HSE06-D3(BJ)//r2SCAN+rVV10 gives the reaction Hf* + 4 F* + 2 CO(g) → Hf vacancy + HfF4(CO)2(g) at a top Hf atom (originally bonded to 6 F) on HfF4(100) (1.52 nm² cell) (remark: not checked against measurements) an overall ΔE per removed atom of 2.68 eV.
ωB97M-V//r2SCAN+rVV10 predicts that the reaction Al* + 3 F* + 2 H(Me2amd)(g) → Al vacancy + AlF(Me2amd)2(g) + 2 HF(g) (Me2amd = N,N'-dimethylacetamidinate) at a top Al atom (originally bonded to 2 O and 2 F) on F-covered amorphous Al2O3 (7.2 F atoms/nm²) (1.11 nm² slab cell) (remark: r2SCAN+rVV10 missed its lab check on which materials etch; one patch of a glass that a learned potential made; the surface is metastable, as it has a lower form) has an overall ΔE per removed atom of 3.37 eV.
rev-vdW-DF2//r2SCAN+rVV10 predicts that the etch reaction HfF4(s) + HBr(g) → HfF3Br(g) + HF(g) of bulk HfF4 (C2/c) (remark: only r2SCAN+rVV10 has a lab check's verdict) has an overall ΔE per removed atom of 2.19 eV.
RPBE//r2SCAN+rVV10 gives the reaction Al* + 3 F* + 3 Hacac(g) → Al vacancy + Al(acac)3(g) + 3 HF(g) at a top Al atom (originally bonded to 5 F) on AlF3 (amorphous) (1.39 nm² slab cell) (remark: r2SCAN+rVV10 missed its lab check on which materials etch; one site of one small amorphous model) an overall ΔE per removed atom of 2.22 eV.
RPBE//r2SCAN+rVV10 gives the reaction Zr* + 4 F* + HCl(g) → ZrF3Cl(g) + HF(g) at the added Zr atom (originally bonded to 6 F) on β-ZrF4(100) with one additional formula unit of ZrF4 (1.54 nm² slab cell) (remark: r2SCAN+rVV10 missed its lab check on which materials etch) an overall ΔE per removed atom of 0.03 eV.
ωB97M-V//r2SCAN+rVV10 predicts that the etch reaction HfO2(s) + 4 CH3SH(g) → Hf(SCH3)4(g) + 2 H2O(g) of solid HfO2 (P21/c) (remark: only r2SCAN+rVV10 has a lab check's verdict) has an overall ΔE per removed atom of 3.94 eV.
RPBE//r2SCAN+rVV10 predicts that the reaction La* + 3 F* + 3 H(Me2amd)(g) → La vacancy + La(Me2amd)3(g) + 3 HF(g) (Me2amd = N,N'-dimethylacetamidinate) at a top La atom (originally bonded to 9 F) on LaF3 (0001) (1.33 nm² slab cell) (remark: r2SCAN+rVV10 missed its lab check on which materials etch) has an overall ΔE per removed atom of 5.39 eV.
rev-vdW-DF2//r2SCAN+rVV10 predicts that the reaction Ni* + 2 Cl* + 2 PF3(g) → Ni vacancy + NiCl2(PF3)2(g) at a top Ni atom (originally bonded to 5 Cl) on NiCl2 (10-14) (1.44 nm² slab cell) (remark: not checked against measurements) has an overall ΔE per removed atom of 0.88 eV.
RPBE//r2SCAN+rVV10 predicts that the reaction Ga* + 3 F* + 3 Hhfac(g) → Ga vacancy + Ga(hfac)3(g) + 3 HF(g) at a top Ga atom (originally bonded to 5 F) on 5-coordinated surface site of GaF3 (01-12) (2.01 nm² slab cell) (remark: r2SCAN+rVV10 missed its lab check on which materials etch) has an overall ΔE per removed atom of 1.91 eV.